Computed values

With DFT-r2SCAN, we obtain for hexagonal Lu5In3 (P6_3/mcm) an average Bader volume per Lu atom of 20.2 Å^3 and an average Bader volume per In atom of 37.9 Å^3.
With DFT-r2SCAN, we obtain for tetragonal EuYTl2 (P4/mmm) a formation energy from the elements of -0.51 eV/atom.
Calculations on orthorhombic Ca3Ir (Pnma) with DFT-r2SCAN yield an elastic shear modulus of 20.3 GPa, an elastic modulus (E) of 51.5 GPa, a transverse contraction ratio of 0.27, a theoretical density of 4.51 g/cc, a bulk modulus of 34.7 GPa and a universal anisotropy factor AU of 0.61.
Calculations on tetragonal CaCo2Si2N (I4/mmm) with DFT-r2SCAN yield a worst-axis resistivity scaling figure of merit ρ0 × λ of 26.7 ×10⁻¹⁶ Ω m² and a degree of spin polarization of the current of 12 %.